Calculated properties

crystal; symmetry; case; functional; remark; result
Ni₆GaAl₅; No. 65; -; SevenNet-0 (machine-learned potential); -; bulk modulus 170 GPa
SrPtF6; Fm-3m; +3% biaxial strain in the (001) plane; SevenNet-0 (machine-learned potential); -; "strain energy 14.25 meV atom⁻¹; mean in-plane stress σ∥ (positive = tensile) 3.112 GPa"
Mg₂PdAl; No. 123; -1.2% uniaxial strain along [100]; DFT (PBEsol); -; volume per atom 16.7 Å^3/atom
ZrGa2F8; C2/m; -; evGW@r²SCAN; -; calculated minimum direct band gap 8.347 eV
MnNi₄Ge₆; No. 121; -; DFT (PBEsol); -; volume per atom 14.7 Å^3/atom
Tl3PoF; Pm-3m; -; mBEEF; -; E_f -0.81 eV per atom
Pb₄Zn₂Se₃Te₃; No. 12; -; SOGGA; -; volume per atom 27.0 Å^3/atom
PbZn₃S₂Se₂; No. 35; -; r2SCAN meta-GGA; -; electron band mass 0.30 mₑ
SrTiF₆; No. 166; -; DFT-LDA; -; electron band mass 4.23 mₑ
Cs₂MgGeS₄; No. 121; -; BLYP+D3; without LO-TO splitting; maximum zone-center phonon frequency (no LO-TO splitting) 356 cm-1
Hf₂ZrCrN₄; No. 47; -; optB86b-vdW; -; total magnetic moment per atom 0.32 Bohr magnetons per atom
Cs₂TiWN₄; No. 82; -; HSE06 hybrid DFT; -; E_f -0.83 eV per atom